Calculated properties

r2SCAN run on amorphous In-Ga-O with In:Ga = 1:2, 108 O atoms, quenched sample no. 7, free of defects (remark: such values missed their lab check; a learned potential made the glass) finished: mean size of the quadrupole coupling C_Q of ¹⁷O (over all) = 4.53 MHz, mean size of the quadrupole coupling C_Q of ¹⁷O (over the 82 bonded to 3 metals) = 4.99 MHz, mean size of the quadrupole coupling C_Q of ¹⁷O (over the 24 bonded to 4 metals) = 2.86 MHz
r2SCAN run on amorphous In-Zn oxide (In:Zn = 1:5), 78 O atoms, defect-free, quenched sample 3 (remark: such values missed their lab check; a learned potential made the glass) finished: mean size of the quadrupole coupling C_Q of ¹⁷O (over all) = 2.39 MHz, mean size of the quadrupole coupling C_Q of ¹⁷O (over the 4 bonded to 3 metals) = 4.39 MHz, mean size of the quadrupole coupling C_Q of ¹⁷O (over the 71 bonded to 4 metals) = 2.27 MHz, mean size of the quadrupole coupling C_Q of ¹⁷O (over the 3 bonded to 5 metals) = 2.54 MHz
r2SCAN run on amorphous In-Ga-Zn oxide (In:Ga:Zn = 3:2:1), 102 O atoms, defect-free, quenched sample 5 (remark: such values missed their lab check; a learned potential made the glass) finished: mean size of the quadrupole coupling C_Q of ¹⁷O (over all) = 3.61 MHz, mean size of the quadrupole coupling C_Q of ¹⁷O (over the 48 bonded to 3 metals) = 4.78 MHz, mean size of the quadrupole coupling C_Q of ¹⁷O (over the 51 bonded to 4 metals) = 2.58 MHz, mean size of the quadrupole coupling C_Q of ¹⁷O (over the 3 bonded to 5 metals) = 2.46 MHz
HSE06 on r2SCAN geometries run on a-InGaZnO (In:Ga:Zn = 1:2:1), 99 O atoms, quenched sample no. 6, free of defects (remark: such values missed their lab check; a learned potential made the glass) finished: mean size of the quadrupole coupling C_Q of ¹⁷O (over all) = 4.52 MHz, mean size of the quadrupole coupling C_Q of ¹⁷O (over the 71 bonded to 3 metals) = 5.19 MHz, mean size of the quadrupole coupling C_Q of ¹⁷O (over the 28 bonded to 4 metals) = 2.84 MHz
r2SCAN with semicore states run on amorphous In-Zn oxide (In:Zn = 5:1), defect-free (remark: such values missed their lab check; a learned potential made the glass) finished: mean size of the quadrupole coupling C_Q of ¹⁷O (mean over 7 quenched samples) = 2.93 MHz, mean size of the quadrupole coupling C_Q of ¹⁷O (lowest of 7 quenched samples) = 2.84 MHz, mean size of the quadrupole coupling C_Q of ¹⁷O (highest of 7 quenched samples) = 3.02 MHz, scatter (1σ) of the mean size of the quadrupole coupling C_Q of ¹⁷O (over 7 quenched samples) = 0.07 MHz, mean size of the quadrupole coupling C_Q of ⁶⁷Zn (mean over 7 quenched samples) = 21.3 MHz, mean size of the quadrupole coupling C_Q of ⁶⁷Zn (lowest of 7 quenched samples) = 18.9 MHz
r2SCAN run on amorphous In-Zn-O with In:Zn = 2:1, 96 O atoms, quenched sample no. 7, free of defects (remark: such values missed their lab check; a learned potential made the glass) finished: mean size of the quadrupole coupling C_Q of ¹⁷O (over all) = 2.75 MHz, mean size of the quadrupole coupling C_Q of ¹⁷O (over the 20 bonded to 3 metals) = 4.07 MHz, mean size of the quadrupole coupling C_Q of ¹⁷O (over the 76 bonded to 4 metals) = 2.40 MHz
HSE06 on r2SCAN geometries run on a-InGaZnO (In:Ga:Zn = 4:1:1), 102 O atoms, quenched sample no. 5, free of defects (remark: such values missed their lab check; a learned potential made the glass) finished: mean size of the quadrupole coupling C_Q of ¹⁷O (over all) = 3.31 MHz, mean size of the quadrupole coupling C_Q of ¹⁷O (over the 37 bonded to 3 metals) = 4.82 MHz, mean size of the quadrupole coupling C_Q of ¹⁷O (over the 61 bonded to 4 metals) = 2.50 MHz, mean size of the quadrupole coupling C_Q of ¹⁷O (over the 4 bonded to 5 metals) = 1.74 MHz